Simulation summary

TaCo (space group Pm$\bar{3}$m), -2% (001) biaxial strain
functional: EAM (force field)
remark: not the ground state
volume: 14.2 A^3/atom

La2V2C3 (space group C2/m)
functional: GGA-PBEsol
volume: 15.5 A^3/atom

ordered AuCd$_{0.5}$Zn$_{0.5}$ (space group P4/mmm), P4/mmm starting geometry
functional: PET-OMat-S (machine-learned potential)
volume: 17.8 A^3/atom

Ca$_{5}$PdAg$_{4}$ (space group P4/mmm), uniaxial [100] strain of +0.5%
functional: GGA-PBEsol
volume: 23.5 A^3/atom